Computed values

Cu2MnSbO4 in P-3m1, #164 / r2SCAN+U / resistivity times mean free path along worst axis: 253 ×10⁻¹⁶ Ω m² / spin polarisation of current: 97 %